DFT results

At the DFT-LDA level, MnCo2Pt9 [P4/mmm, tetragonal] shows a density of states N(E) averaged over approximately E_F ± 0.4 eV of 1.213 states/eV per atom, a spin polarization around the Fermi energy of -29.11 % and a maximum atom-resolved spin moment of 3.562 μ_B.

According to GGA-PBEsol, Pt3Co4Ge4 [P3m1] has a density of states N(E) averaged over approximately E_F ± 0.4 eV of 0.783 states/eV per atom, a spin polarization around the Fermi energy of -18.40 % and a maximum atom-resolved spin moment of 0.747 μ_B.